Simulation summary

tungsten sulfide (WS3) (P4/ncc) was studied in PW91 (remark: doubtful: it includes the strain energy of another functional's geometry), where its energy relative to the P6/mmm structure equals -266.4 meV/atom.

Within PBE+D3(BJ)+SOC, Mg2Bi intermetallic (P-6m2) (remark: doubtful: it includes the strain energy of another functional's geometry) is found to have an energy relative to the P6/mmm structure of -51.33 meV/atom.

Cd2Bi intermetallic (P-6m2) was studied in r2SCAN meta-GGA (remark: doubtful: it includes the strain energy of another functional's geometry), where its energy relative to the P6/mmm structure equals 2.91 meV/atom.

alpha-Ti was studied in DFT (PBE) (remark: doubtful: it includes the strain energy of another functional's geometry), where its energy relative to the P6/mmm structure equals 4.82 meV/atom.

Within optB88-vdW, face-centered cubic Hg (Fm-3m) is found to have an energy relative to the P6/mmm structure of 11.81 meV/atom.

Nb (Im-3m) was studied in EAM (force field), where its energy relative to the P6/mmm structure equals -167.3 meV/atom.

Within SevenNet-0 (machine-learned potential), CsCl-type SnSb (Pm-3m) is found to have an energy relative to the P6/mmm structure of 55.95 meV/atom.

Within DFT-LDA, Ag2Hg (P63/mmc) (remark: doubtful: it includes the strain energy of another functional's geometry) is found to have an energy relative to the P6/mmm structure of -35.36 meV/atom.

Within PW91, lanthanum ruthenium silicide (LaRu3Si2) (P6/mmm) (relaxed from P63/m) (remark: doubtful: it includes the strain energy of another functional's geometry) is found to have an energy relative to the P6/mmm structure of 1.14 meV/atom.

Within DFT-LDA, CaAl2 intermetallic (P6/mmm) (relaxed from P-3m1) (remark: doubtful: it includes the strain energy of another functional's geometry) is found to have an energy relative to the P6/mmm structure of -2.68 meV/atom.